Simulation summary

Formula	Case	Functional	Remark	C_Q(¹¹⁵In) [MHz]
InGaZnO$_{4}$ (amorphous, quench rate = 270 K/ps)	In atom (bonded to 6 O; 3.21 Å from the defect) at an O vacancy holding two H (charge +2; as one H on metal and a hydroxyl; the missing O was bonded to 1 In, 1 Ga and 2 Zn; nearest metals Ga at 1.8 Å, In at 2.1 Å, Zn at 2.4 Å, Zn at 2.5 Å and In at 3.5 Å)	HSE06 on r2SCAN geometries	such values missed their lab check, which had only other elements; a learned potential made the glass	-208